crystal & system & method & remark & barrier height measured from the adsorbed state [eV] \\
\hline
amorphous SiO$_{2}$ surface with 4.1 OH nm⁻² & etch step (*O)3Si(OH) + HF(g) + HF(g) → (*O)2SiF(OH) + *OH + HF(g) (HF breaking the Si-O back bond, with a second HF as the proton's relay), initial Si site coordination: 4 O at 1.60/1.63/1.64/1.64 Å, A$_{cell}$ = 1.45 nm² & rev-vdW-DF2//r2SCAN+rVV10 & r2SCAN+rVV10 missed its lab check on barriers; one patch of a glass that a learned potential made; one site of one small amorphous model; the surface is metastable, as it has a lower form & 1.23 \\
β-Si$_{3}$N$_{4}$(0001) passivated by 6.0 NH$_{2}$ and 6.0 NH per nm² & etch step (*N)2(*NH)Si(NH2) + HBr(g) → (*N)2(*NH)SiBr + NH3(g) (HBr replacing NH2), 1.50 nm² supercell & r2SCAN+rVV10 & this method missed its lab check on barriers; a higher saddle may lie on the way; the saddle covers only a later part of the step & 1.90 \\